When Hf on Mo's site beside a vacancy of S in free-standing monolayer 2H-MoS2 is calculated with rev-vdW-DF2, the stable charge state at midgap Fermi level is -1 e. When substitutional defect Rh_W in an unsupported 2H-WSe2 sheet one monolayer thick is calculated with HSE06, the stable charge state at midgap Fermi level is 0.00 e, the upper end of the range of stable charges is 1 e and the lower limit of the stable charge-state range is -1 e. When the C_S/V_S complex (vacancy on the opposite side of the layer) in free-standing monolayer 2H-WS2 is calculated with rev-vdW-DF2, the stable charge state at midgap Fermi level is 0.00 e.